DFT results

Task: estimate the DFT-PBEsol result for Ge diffusing along the Σ11 (113)[1-10] STGB of fcc Rh (remark: the same calculation in r2SCAN missed its lab check).
Answer: activation energy including any defect formation (along [1-10]) 2.63 eV, activation energy including any defect formation (along [33-2]) 3.25 eV, activation energy in the easiest direction minus the bulk's -0.81 eV and activation energy in the easiest direction minus the bulk's, plus the segregation energy -1.13 eV

Q: What does DFT-PBEsol give for boundary diffusion of Si along the Σ13 (510)[001] symmetric tilt GB in body-centered cubic W (remark: the same calculation in r2SCAN missed its lab check; may depend on the cell's width)?
A: The activation energy including any defect formation (along [1-50]) is 5.19 eV, the activation energy in the easiest direction minus the bulk's is -1.49 eV and the activation energy in the easiest direction minus the bulk's, plus the segregation energy is -3.28 eV.

Task: estimate the RPBE result for aluminum diffusion along the coincidence-site-lattice interface between rhodium (111) and titanium-terminated TiN(111) (matched at 16:13 surface cells, rotated by 13.9°, TiN strained by -0.4% and -0.4%) (remark: the same calculation in r2SCAN missed its lab check; an idealized interface; metastable, as the host can rebuild around the defect).
Answer: activation energy including any defect formation (along [-101]) 2.95 eV, activation energy including any defect formation (along [1-21]) 2.95 eV, activation energy in the easiest direction minus the bulk's -0.25 eV and activation energy in the easiest direction minus the bulk's, plus the segregation energy -0.26 eV

Task: estimate the DFT-PBEsol result for Ta bulk diffusion in Mo (bcc) (remark: the same calculation in r2SCAN missed its lab check).
Answer: activation energy including any defect formation 4.29 eV

Task: estimate the DFT-r2SCAN result for Ta diffusion along the (10-12)[1-210] symmetric tilt grain boundary in hcp Ru (remark: this method missed its lab check).
Answer: activation energy including any defect formation (along [1-210]) 3.93 eV, activation energy including any defect formation (along [10-1-1]) 4.48 eV, activation energy in the easiest direction minus the bulk's -1.16 eV and activation energy in the easiest direction minus the bulk's, plus the segregation energy -1.67 eV

Task: estimate the DFT-r2SCAN result for migration of Ti along a Σ3 [1-10](111) symmetric tilt grain boundary in fcc-Ir (remark: this method missed its lab check).
Answer: activation energy including any defect formation (along [1-10]) 3.74 eV, activation energy including any defect formation (along [11-2]) 3.74 eV, activation energy in the easiest direction minus the bulk's -0.70 eV and activation energy in the easiest direction minus the bulk's, plus the segregation energy -0.83 eV

Task: estimate the RPBE result for H migration in bulk fcc Cu (remark: the same calculation in r2SCAN missed its lab check).
Answer: activation energy including any defect formation 0.31 eV

Task: estimate the DFT-PBEsol result for cobalt diffusion along the coincidence-site-lattice interface between iridium (111) and titanium-terminated TiN(111) (matched at 16:13 surface cells, rotated by 13.9°, TiN strained by 0.8% and 0.8%) (remark: the same calculation in r2SCAN missed its lab check; an idealized interface).
Answer: activation energy including any defect formation (along [-101]) 4.25 eV, activation energy including any defect formation (along [1-21]) 4.25 eV, activation energy in the easiest direction minus the bulk's -0.11 eV and activation energy in the easiest direction minus the bulk's, plus the segregation energy -0.26 eV

Task: estimate the RPBE result for Co diffusion along the coincidence interface of Ru(0001) with Si-terminated 3C-SiC(111) (matched at 4:3 surface cells, rotated by 30°, SiC strained by 1.4% and 1.4%) (remark: the same calculation in r2SCAN missed its lab check; an idealized interface).
Answer: activation energy including any defect formation (along [2-1-10]) 2.82 eV, activation energy including any defect formation (along [01-10]) 2.82 eV, activation energy in the easiest direction minus the bulk's -1.76 eV and activation energy in the easiest direction minus the bulk's, plus the segregation energy -2.02 eV

Task: estimate the DFT-PBEsol result for C diffusion in bulk bcc Ta (remark: the same calculation in r2SCAN missed its lab check).
Answer: activation energy including any defect formation 1.61 eV

Task: estimate the DFT-PBEsol result for Fe diffusion along the Σ7 (321)[-111] symmetric tilt grain boundary in fcc Al (remark: the same calculation in r2SCAN missed its lab check).
Answer: activation energy including any defect formation (along [-111]) 1.38 eV and activation energy including any defect formation (along [1-45]) 1.38 eV

Q: What does RPBE give for S diffusion along the coincidence interface of Ru(0001) with N-terminated TiN(111) (matched at 16:13 surface cells, rotated by 13.9°, TiN strained by 0.3% and 0.3%) (remark: the same calculation in r2SCAN missed its lab check; an idealized interface)?
A: The activation energy including any defect formation (along [2-1-10]) is 2.27 eV, the activation energy including any defect formation (along [01-10]) is 2.27 eV, the activation energy in the easiest direction minus the bulk's is -0.49 eV and the activation energy in the easiest direction minus the bulk's, plus the segregation energy is -2.32 eV.

Task: estimate the DFT-r2SCAN result for chlorine diffusion along the CSL heterointerface of Rh(111) and N-terminated TaN(0001) in the WC structure (matched at 16:13 surface cells, rotated by 13.9°, TaN strained by 1.5% and 1.5%) (remark: this method missed its lab check; an idealized interface).
Answer: activation energy including any defect formation (along [-101]) 2.00 eV, activation energy including any defect formation (along [1-21]) 2.00 eV, activation energy in the easiest direction minus the bulk's -0.73 eV and activation energy in the easiest direction minus the bulk's, plus the segregation energy -2.46 eV

Task: estimate the DFT-PBEsol result for in-plane Cu diffusion along the coincidence interface between Rh(111) and Si-terminated 3C-SiC(111) (matched at 4:3 surface cells, rotated by 30°, SiC strained by 0.7% and 0.7%) (remark: the same calculation in r2SCAN missed its lab check; an idealized interface).
Answer: activation energy including any defect formation (along [-101]) 3.27 eV and activation energy including any defect formation (along [1-21]) 3.27 eV

Q: What does DFT-r2SCAN give for Sn diffusion along the coincidence interface of Cu(111) with bcc Ta(110) (matched at 14:10 surface cells, rotated by 10.2°, Ta strained by 3.1% and -2.7%) (remark: this method missed its lab check; an idealized interface; may depend on the cell's width)?
A: The activation energy including any defect formation (along [-101]) is 1.64 eV, the activation energy including any defect formation (along [1-21]) is 1.64 eV, the activation energy in the easiest direction minus the bulk's is -0.04 eV and the activation energy in the easiest direction minus the bulk's, plus the segregation energy is -0.52 eV.

Q: What does RPBE give for diffusion of Ni along the Cu(111)–β-Si3N4(0001) coincidence boundary (matched at 9:1 surface cells, rotated by 0°, Si3N4 strained by -0.3% and -0.3%) (remark: the same calculation in r2SCAN missed its lab check; an idealized interface)?
A: The activation energy including any defect formation (along [-101]) is 1.89 eV, the activation energy including any defect formation (along [1-21]) is 1.89 eV, the activation energy in the easiest direction minus the bulk's is -0.09 eV and the activation energy in the easiest direction minus the bulk's, plus the segregation energy is -0.29 eV.